Computed values

| crystal | space group | system | functional | calculated smallest direct gap [eV] |
|---|---|---|---|---|
| NaLaHf2O6 | Amm2 | at 6 GPa | HSE06@PBE | 5.812 |
| ordered Sn$_{0.75}$Ge$_{0.25}$O$_{2}$ | No. 121 | at a pressure of 10 GPa | LDA | 1.375 |